compound, space group, system, theory, remark, result
clean a-InGaZnO4 slab, -, "N atom (bonded to 2 C and Ta; one of 3 alike) of intact adsorbed Ta(NMe2)5, adsorption density 0.86 nm⁻²", PBEsol ΔSCF on r2SCAN+rVV10 geometries, "not checked against measurements; one small patch, and a learned potential made the glass; partly dissociated, with a bond stretched by over 18%; at best metastable, as a reacted form is lower; a bond of the surface opens", "N 1s binding energy shift with respect to N bonded to 2 C and Ta in gaseous pentakis(dimethylamido)tantalum, average of 5 such atoms 0.58 eV"
Co-for-Ti substitutional defect at the coincidence heterointerface between C54 TiSi2(001) and Si-terminated 3C-SiC(111), -, "lowest-energy site, 1 solute per 0.59 nm², 3:7 surface-cell match, 10.7° rotation, SiC strained 1.6% and 1%, a < b < c setting", DFT (r2SCAN), "an idealized interface, with no sites tried inside the SiC", closest Co-Si separation at the solute atom 2.25 angstrom; closest Co-Ti separation at the solute atom 2.91 angstrom; Co solute charge from Bader analysis -0.53 e; Hirshfeld-projected local moment on the Co impurity atom 0.00 μ_B; Voronoi polyhedral volume of the Co solute atom 13.0 Å³
BN, F-43m, "C on B's site next to O on N's site, charge +1, spin 1/2, about C3v symmetry", hybrid DFT (HSE06), -, total spin population on the B atoms 0.14 electrons; total spin population on the C atoms 0.69 electrons; total spin population on the N atoms 0.09 electrons; total spin population on the O atoms 0.08 electrons
monoclinic zirconia, -, "Y–La complex (Y_Zr–La_Zr), lowest-energy configuration for each charge state", DD-r2SCAN, the pair may not be bound; not checked against measurements, "relaxation volume ΔV_rel of the -2 charge state, Fermi energy at the valence band edge 21.8 Å³; defect relaxation volume in charge state -2 at EF = E_CBM 21.2 Å³; slope of defect formation energy vs. (001) biaxial tensile strain, charge state -2, Fermi level at VBM -413 meV/%; formation energy change per unit tensile strain under [100] uniaxial stress, q = -2, EF at the valence band maximum -183 meV/%"